{"compound": "LaPtCu4", "space_group": "F-43m", "method": "DFT (PBEsol)", "electron-phonon resistivity at 300 K [micro-ohm cm]": 28.0}
{"compound": "NaBaAlH6", "space_group": "F-43m", "method": "r2SCAN meta-GGA", "computed lowest direct bandgap [eV]": 3.483}
{"compound": "TiPtS2Se2", "space_group": "P3m1", "system": "-3% [1-100] uniaxial strain, lateral dimensions fixed", "method": "rVV10", "mean density of states in a window of roughly ±0.2 eV centred on EF [states/eV per atom]": 0.220, "E(ε) − E(0) [meV/atom]": 8.181, "uniaxial tensile stress (negative in compression) [GPa]": -4.136}
{"compound": "CdGeAsP", "space_group": "I2_12_12_1", "method": "PET-MAD-S 1.6 (machine-learned potential)", "ΔEf [eV atom⁻¹]": -0.15}